- clean (001) surface of C54-phase TiSi2 compared with an amorphous HfO2 surface bearing 6.7 OH/nm², initial uptake of tetrakis(dimethylamido)hafnium after the inhibitor pyridine (100 Pa; a full layer wherever it stays), precursor at 10 Pa: transition-state theory on r2SCAN+rVV10 (no better than guessing on published processes) (remark: this method missed its lab check on sticking probabilities; first steps on ideal surfaces, not a film's selectivity; one patch of a glass that a learned potential made; the slab has a lower form; this approach missed its lab check on selectivity; uptake on TiSi2(001) is rough) log₁₀ of the uptake-rate ratio of TiSi2(001) to HfO2 at 150 °C -33.0, log₁₀ of the uptake-rate ratio of TiSi2(001) to HfO2 at 250 °C -28.8, log₁₀ of the uptake-rate ratio of TiSi2(001) to HfO2 at 350 °C -26.0